Formula & System & Theory & Remark & Mean tilt of the tails from the surface normal [degrees] \\
\hline
pristine (110) face of RuAl & ordered monolayer of the phosphonic acid C12H27O3P (R-PO(OH)2 → RPO3H* + ½ H2, R = dodecyl), areal density 3.19 nm⁻², 2-molecule supercell & rev-vdW-DF2 & this kind of calculation missed its lab check; r2SCAN+rVV10's magnetism here may be an artefact; such tilts were far too large & 57 \\